At the LDA level, the (001) surface of Ru2Rh (C2/c) (4.2 Å film) shows a mean nearest-neighbor separation of 2.490 angstrom, a separation of the film's two opposite outermost atomic planes of 2.118 angstrom and a minimum interatomic distance of 2.458 angstrom. According to r2SCAN, hcp Cu(0001) surface (thickness t = 8.2 Å) has a D(E) averaged from about 0.2 eV below to about 0.2 eV above EF of 0.348 states/eV per atom. At the PBE level, Ba2LaTaO6(010) surface (C2/m) (thickness t = 6.1 Å) shows an IP of 4.50 eV. Experiment gives SiO2 (phase not stated) an electron affinity of 0.9 eV. At the PBE+D3(BJ) level, the (001) surface of stishovite (SiO2) (P42/mnm) (6.7 Å film) shows an electron affinity χ of 4.55 eV.